First-principles data

With r2SCAN+rVV10, we obtain for ZrO2 (polar orthorhombic Pca2₁) doped with Bi on 12.5% of the cation sublattice and charge-balanced by vacancies on 3.12% of O sites (zero stress, single Zr28Bi4O62 SQS, homogeneous polarization switching via Pbcm, O ions crossing the cation planes) a transition-state cell volume normalized per cation site of 34.05 Å^3 and a calculated electronic band gap (at the transition state) of 2.7 eV. Calculations on t-HfO2:Pb (P42/nmc) with 9.38% Pb on the cation sublattice and 4.69% charge-compensating V_O on the O sublattice (zero pressure, one Hf29Pb3O61 SQS) with r2SCAN+rVV10 (remark: the tetragonal cell is distorted, and is tetragonal only on average) yield an average volume per cation of 33.59 Å^3. With r2SCAN+rVV10, we obtain for vacancy-compensated, anion-doped Pca2₁ Hf0.5Zr0.5O2 with N on 3.12% of anion sites and 1.56% of O sites empty (film orientation (001), 0% biaxial strain, Hf16Zr16O61N2 simulation cell, one quasi-random structure) an average volume per cation of 33.61 Å^3, a mean displacement of the anions along the polar axis from the cubic fluorite positions of 0.274 Å and an in-plane film stress, averaged over the two in-plane directions (tensile > 0) of 0.0 GPa. Calculations on wurtzite AlN with 33.3% Zn and 16.7% V on the cation sublattice (0 GPa, one Al24Zn16V8N48 quasirandom supercell, lowest of the unconstrained ferroelectric switching paths found, 48 formula units) with r2SCAN+rVV10 yield a transition-state cell volume normalized per cation site of 22.33 Å^3, a saddle-point c/a ratio of 1.613 and a calculated electronic band gap (at the transition state) of 0.6 eV. With r2SCAN+rVV10, we obtain for polar orthorhombic (Pca21) ZrO2 with Ti on 6.25% of the cation sites ((111) epitaxial film, biaxial strain of +2%, alloy modelled by one Zr30Ti2O64 SQS, spatially uniform switching via a tetragonal structure) a transition-state cell volume normalized per cation site of 34.30 Å^3 and a calculated electronic band gap (at the transition state) of 3.5 eV. Calculations on antipolar HfO2 (orthorhombic, Pbca, No. 61) with site occupancies of 12.5% Al (cation) and 6.25% F (anion) (zero pressure, one Hf28Al4O60F4 SQS) with r2SCAN+rVV10 yield an average volume per cation of 32.55 Å^3. Calculations on wurtzite-structure AlN with 16.7% of its cation sites occupied by Er (fully relaxed, one Al40Er8N48 SQS, uniform switching through the layered hexagonal (P6_3/mmc) structure) with r2SCAN+rVV10 (remark: 4f levels left out) yield a transition-state cell volume normalized per cation site of 21.71 Å^3, a saddle-point c/a ratio of 1.285 and a calculated electronic band gap (at the transition state) of 2.6 eV. Calculations on La,Ti-codoped polar orthorhombic (Pca2_1) ZrO2 with La on 6.25% and Ti on 3.12% of the cation sites and compensating vacancies on 1.56% of the O sites (cell relaxed to zero stress, single Zr29La2TiO63 SQS, all units switched together via the tetragonal structure) with r2SCAN+rVV10 yield a transition-state cell volume normalized per cation site of 34.55 Å^3 and a calculated electronic band gap (at the transition state) of 3.6 eV. Calculations on polar orthorhombic (space group No. 29) ZrO2 with Si on 3.12% of cation sites and uncompensated V_O on 1.56% of the O sublattice (cell relaxed to zero stress, single Zr31SiO63 SQS, all units switched together via the tetragonal structure) with r2SCAN+rVV10 yield a transition-state cell volume normalized per cation site of 33.86 Å^3 and a calculated electronic band gap (at the transition state) of 1.5 eV. With r2SCAN+rVV10, we obtain for polar orthorhombic (Pca21) ZrO2 with Y on 12.5% of the cation sites and Mo on 6.25% of the cation sites (stress-free, one quasi-random Zr26Y4Mo2O64 cell, lowest unconstrained path found for polarization reversal in 32 formula units) a transition-state cell volume normalized per cation site of 34.83 Å^3 and a calculated electronic band gap (at the transition state) of 2.3 eV. With r2SCAN+rVV10, we obtain for wurtzite GaN with 8.33% Mg and 4.17% Ta on the cation sublattice (zero pressure, one Ga42Mg4Ta2N48 SQS) an average volume per cation of 23.06 Å^3, a c/a lattice parameter ratio of 1.621 and a mean wurtzite internal parameter u of 0.3778. With r2SCAN+rVV10, we obtain for t-ZrO2:Sc (P42/nmc) with 6.25% Sc on the cation sublattice and 1.56% charge-compensating V_O on the O sublattice (lattice-matched to the polar phase's (111) plane under +1% biaxial strain, own minimum-energy orientation, cation disorder from a single Zr30Sc2O63 SQS) an average volume per cation of 33.82 Å^3 and an in-plane film stress, averaged over the two in-plane directions (tensile > 0) of 2.7 GPa. Calculations on Si-doped wurtzite AlN with Si on 6.25% of cation sites and charge-compensating vacancies on 2.08% of cation sites (zero pressure, one Al44Si3N48 SQS) with r2SCAN+rVV10 yield an average volume per cation of 20.59 Å^3, a c/a lattice parameter ratio of 1.604 and a mean wurtzite internal parameter u of 0.3816. Calculations on tetragonal (P42/nmc) Hf0.5Zr0.5O2 with Yb on 18.8% of the cation sites and compensating vacancies on 4.69% of the O sites (stress-free, one quasi-random Hf13Zr13Yb6O61 cell) with r2SCAN+rVV10 (remark: nearer to cubic than to tetragonal) yield an average volume per cation of 33.50 Å^3. Calculations on Al0.75Sc0.25N in the flat-layer P6_3/mmc-type hexagonal structure (planarity imposed), 12.5% of cation sites occupied by Lu (zero pressure, one Al30Sc12Lu6N48 SQS) with r2SCAN+rVV10 yield an average volume per cation of 22.64 Å^3 and a c/a lattice parameter ratio of 1.253. With r2SCAN+rVV10, we obtain for Sr-substituted Pbca HfO2 (antipolar orthorhombic), Sr/(all cations) = 3.12%, compensating O vacancy site fraction = 1.56% (lattice-matched to the polar phase's (001) plane under -1% biaxial strain, own minimum-energy orientation, cation disorder from a single Hf31SrO63 SQS) an average volume per cation of 32.89 Å^3 and an in-plane film stress, averaged over the two in-plane directions (tensile > 0) of -3.2 GPa. Calculations on HfO2 (polar orthorhombic Pca2₁) doped with Fe on 6.25% of the cation sublattice and charge-balanced by vacancies on 1.56% of O sites (cell relaxed to zero stress, single Hf30Fe2O63 SQS, all units switched together via the tetragonal structure) with r2SCAN+rVV10 (remark: the tetragonal structure is distorted) yield a transition-state cell volume normalized per cation site of 33.05 Å^3 and a calculated electronic band gap (at the transition state) of 2.0 eV. Calculations on polar orthorhombic (Pca21) ZrO2 with Ce on 3.12% of the cation sites (zero pressure, one Zr31CeO64 SQS) with r2SCAN+rVV10 yield an average volume per cation of 34.13 Å^3 and a mean displacement of the anions along the polar axis from the cubic fluorite positions of 0.284 Å. With r2SCAN+rVV10, we obtain for Hf0.5Zr0.5O2:(La,Ta) in the polar Pca2₁ phase, on 3.12% and 3.12% of cation sites respectively (zero pressure, one Hf15Zr15LaTaO64 SQS) an average volume per cation of 33.81 Å^3 and a mean displacement of the anions along the polar axis from the cubic fluorite positions of 0.284 Å. With r2SCAN+rVV10, we obtain for wurtzite GaN with Mg on 33.3% of the cation sites and Ta on 16.7% of the cation sites (stress-free, one quasi-random Ga24Mg16Ta8N48 cell, lowest unconstrained path found for polarization reversal in 48 formula units) a transition-state cell volume normalized per cation site of 24.80 Å^3, a saddle-point c/a ratio of 1.569 and a calculated electronic band gap (at the transition state) of 1.9 eV. With r2SCAN+rVV10, we obtain for polar orthorhombic (Pca21) Hf0.5Zr0.5O2 with Mg on 3.12% of the cation sites and compensating vacancies on 1.56% of the O sites (clamped to the polar phase's (111) plane at +3% biaxial strain, in its own lowest orientation, one quasi-random Zr16Hf15MgO63 cell) an average volume per cation of 34.62 Å^3 and an in-plane film stress, averaged over the two in-plane directions (tensile > 0) of 8.8 GPa. Calculations on antipolar ZrO2 (orthorhombic, Pbca, No. 61) with site occupancies of 12.5% Y (cation) and 6.25% F (anion) (zero pressure, one Zr28Y4O60F4 SQS) with r2SCAN+rVV10 yield an average volume per cation of 34.50 Å^3. With r2SCAN+rVV10, we obtain for polar orthorhombic (Pca21) ZrO2 with La on 6.25% of the cation sites, Si on 3.12% of the cation sites and compensating vacancies on 1.56% of the O sites (stress-free, one quasi-random Zr29La2SiO63 cell) an average volume per cation of 34.59 Å^3 and a mean displacement of the anions along the polar axis from the cubic fluorite positions of 0.222 Å. With r2SCAN+rVV10, we obtain for Ca+Ti co-substituted GaN in the zinc blende structure (cation site fractions: Ca 8.33%, Ti 8.33%) (zero pressure, one Ga40Ca4Ti4N48 SQS) an average volume per cation of 23.66 Å^3.